Computed values

Compound, Symmetry, System, Method, E_vac − EF [eV]
tetragonal Hf2Ni2Sn, #136, "(100) slab, thickness t = 3.5 Å", r2SCAN meta-GGA, 3.89